DFT-r2SCAN run on F_i in amorphous InGaZnO₄ with a low mass density of 5.53 g/cm³, at a site where it rests at charge -1 as a fluoride ion, with F bonded to In at 2.20 Å, In at 2.20 Å, Zn at 2.30 Å, Fermi level at the conduction band minimum, against ½F2 (remark: a learned potential made the glass; not checked against measurements; one site in one model) finished: energy required to form the defect in charge state -1 = -3.19 eV
DFT-HSE06 run on cubic BAs (F-43m, No. 216), C_B, with the pure elements as reservoirs (remark: not checked against measurements) finished: defect formation energy at mid-gap = 2.85 eV, most stable charge state with the Fermi level at midgap = 1 e, formation energy at the VBM for charge state +1 = 1.93 eV, formation energy at the VBM for charge state 0 = 3.49 eV
DFT (LDA) run on polar orthorhombic (Pca21) ZrO2 with La on 6.25% of the cation sites, Ti on 3.12% of the cation sites and compensating vacancies on 1.56% of the O sites, stress-free, one quasi-random Zr29La2TiO63 cell, single domain, axis 1 the long one and 3 along the polarization as counted from fluorite (remark: not checked against measurements) finished: e33 = -1.85 C m⁻², e31 = -1.01 C m⁻², e32 = -1.75 C m⁻², e15 = -0.15 C m⁻², e24 = 0.82 C m⁻²
ωB97X-D3(BJ) run on gaseous CCl3I, name: trichloroiodomethane finished: stockholder (Hirshfeld) charge on C = 0.00 e, q_Hirshfeld per Cl atom = -0.01 e, stockholder (Hirshfeld) charge on I = 0.04 e
PBEsol on rescaled r2SCAN geometries (VASP) run on SiC (P63mc), Te on Si's site at the double Shockley stacking fault (6,2) on (0001), 4H polytype, Zhdanov numbers counted towards the Si face, charge 0, relative to its hexagonal site in the bulk (remark: not checked against measurements; the charge may not stay on the guest; a lower structure may be missing) finished: site energy E_site in cubic (ABC) stacking at a distance of 0.9 Å from the central plane of the fault in the anion-face direction = -0.719 eV, relative energy of the site with local cubic stacking 1.6 Å from the fault midplane on the cation-face side = -0.688 eV
r2SCAN + Boltzmann transport with a constant mean free path run on hexagonal GaPtHf (P-62c, No. 190), r2SCAN structure (remark: this method missed its lab check; a component's sign depends on the scattering that is assumed; so anisotropic that a polycrystal's value can lie far from the mean) finished: normal Hall coefficient at 295 K (low field along a, negative for n-type conduction) = -3.69 ×10⁻¹⁰ m³/C, low-field ordinary Hall coefficient RH at 295 K for B ∥ c = -10.5 ×10⁻¹⁰ m³/C, directional mean of the ordinary Hall coefficient for ωcτ ≪ 1 at 295 K (RH < 0 for electrons) = -5.96 ×10⁻¹⁰ m³/C
PBE0-D3(BJ)//ωB97X-D3(BJ) run on gas-phase dissociative electron attachment e⁻ + SnH(OMe)2 → Sn(OMe)2⁻ + H (remark: not checked against measurements) finished: thermodynamic energy threshold E_thr at 0 K = 0.19 eV
ωB97X-D3(BJ) run on gaseous AsH(tBu)⁺, singlet, rearranged, cation of: (tert-butyl)hydridoarsenic finished: zero-point energy = 3.514 eV